According to DFT (PBEsol), a (100) slab of Co-Ni-Cu compound CoNiCu (space group C2/m) (18.3 Å film) has an average nearest-neighbor distance of 2.420 Å, a vertical distance between the film's topmost and bottommost nuclei of 16.28 Å and a smallest interatomic separation of 2.351 Å.
According to DFT (PBEsol), a (010) slab of Ga$_4$AlAs$_4$Sb (space group Cm) (8.2 Å film) has an average nearest-neighbor distance of 2.457 Å, a vertical distance between the film's topmost and bottommost nuclei of 7.072 Å and a smallest interatomic separation of 2.425 Å.